LaHfFe10 (space group Pmmm) by r²SCAN => mean La Bader volume 20.4 Å^3, mean Hf Bader volume 15.0 Å^3, mean Fe Bader volume 14.1 Å^3
tetragonal TiTa2Ir (space group P42/mmc, #131) by r²SCAN => mean Ti Bader volume 10.8 Å^3, mean Ta Bader volume 15.4 Å^3, mean Ir Bader volume 24.6 Å^3
rhombohedral Y3Fe8Co (space group R-3m, #166) by r²SCAN => mean Y Bader volume 15.0 Å^3, mean Fe Bader volume 15.6 Å^3, mean Co Bader volume 17.2 Å^3
orthorhombic Ru3AlGe2 (space group Cmmm, #65) by r²SCAN => mean Ru Bader volume 17.1 Å^3, mean Al Bader volume 5.0 Å^3, mean Ge Bader volume 12.0 Å^3
NH4SCN (space group P21/c) by r2SCAN+rVV10 => mean C Bader volume 11.9 Å^3, mean H Bader volume 2.8 Å^3, mean N Bader volume 18.5 Å^3, mean S Bader volume 29.8 Å^3
rhombohedral ScMg3Cu8 (space group R3m, #160) by r²SCAN => mean Sc Bader volume 11.6 Å^3, mean Mg Bader volume 6.2 Å^3, mean Cu Bader volume 17.5 Å^3
tetragonal Cr2CoIr (space group I4/mmm, #139) by r²SCAN => mean Cr Bader volume 10.2 Å^3, mean Co Bader volume 11.7 Å^3, mean Ir Bader volume 19.0 Å^3
orthorhombic CsAgPuS3 (space group Cmcm, #63) by r2SCAN+rVV10 => mean Cs Bader volume 36.2 Å^3, mean Ag Bader volume 19.3 Å^3, mean Pu Bader volume 18.8 Å^3, mean S Bader volume 29.3 Å^3
orthorhombic ZrTi5Ir6 (space group Immm, #71) by r²SCAN => mean Zr Bader volume 12.6 Å^3, mean Ti Bader volume 9.0 Å^3, mean Ir Bader volume 21.0 Å^3
tetragonal HgGaAlTe4 (space group I-4, #82) by r2SCAN+rVV10 => mean Hg Bader volume 28.7 Å^3, mean Ga Bader volume 18.1 Å^3, mean Al Bader volume 8.6 Å^3, mean Te Bader volume 42.2 Å^3
In4AtBr3 (space group Cmmm) by r2SCAN+rVV10 => mean In Bader volume 31.7 Å^3, mean At Bader volume 51.0 Å^3, mean Br Bader volume 39.3 Å^3
Sr2Ga5Ge3 (space group P-4m2) by r²SCAN => mean Sr Bader volume 19.8 Å^3, mean Ga Bader volume 21.5 Å^3, mean Ge Bader volume 23.4 Å^3
Pd3Sn2 (space group Ibam) by r²SCAN => mean Pd Bader volume 18.4 Å^3, mean Sn Bader volume 19.2 Å^3
SnV2Cl6 (space group C2/m) by r2SCAN+U+rVV10 => mean Sn Bader volume 22.2 Å^3, mean V Bader volume 11.5 Å^3, mean Cl Bader volume 29.1 Å^3
tetragonal LaRuIrGa2 (space group I-4m2, #119) by r²SCAN => mean La Bader volume 20.9 Å^3, mean Ru Bader volume 20.0 Å^3, mean Ir Bader volume 22.8 Å^3, mean Ga Bader volume 15.2 Å^3
orthorhombic Ca2Zn3Bi4 (space group Cmce, #64) by r2SCAN+rVV10 => mean Ca Bader volume 15.7 Å^3, mean Zn Bader volume 18.1 Å^3, mean Bi Bader volume 36.9 Å^3
orthorhombic WNiB (space group Pnma, #62) by r²SCAN => mean W Bader volume 12.6 Å^3, mean Ni Bader volume 9.6 Å^3, mean B Bader volume 8.4 Å^3
tetragonal BaZn2GaAl (space group I4mm, #107) by r²SCAN => mean Ba Bader volume 26.3 Å^3, mean Zn Bader volume 21.1 Å^3, mean Ga Bader volume 24.3 Å^3, mean Al Bader volume 18.7 Å^3
tetragonal Ni2PdSe2 (space group I4/mmm, #139) by r²SCAN => mean Ni Bader volume 11.1 Å^3, mean Pd Bader volume 17.2 Å^3, mean Se Bader volume 19.5 Å^3
monoclinic Zr3Cu2Ga4 (space group C2/m, #12) by r²SCAN => mean Zr Bader volume 15.2 Å^3, mean Cu Bader volume 15.6 Å^3, mean Ga Bader volume 18.6 Å^3
tetragonal Ba2Ag3GaAl4 (space group P-4m2, #115) by r²SCAN => mean Ba Bader volume 26.5 Å^3, mean Ag Bader volume 29.3 Å^3, mean Ga Bader volume 25.9 Å^3, mean Al Bader volume 16.9 Å^3
tetragonal Pd4Pt4Au (space group I4/mmm, #139) by r²SCAN => mean Pd Bader volume 14.3 Å^3, mean Pt Bader volume 16.3 Å^3, mean Au Bader volume 16.0 Å^3
monoclinic Ni2Cu3Au4 (space group C2/m, #12) by r²SCAN => mean Ni Bader volume 11.1 Å^3, mean Cu Bader volume 11.0 Å^3, mean Au Bader volume 17.6 Å^3
Pd2Au5In4 (space group P2/m) by r²SCAN => mean Pd Bader volume 17.4 Å^3, mean Au Bader volume 21.4 Å^3, mean In Bader volume 16.1 Å^3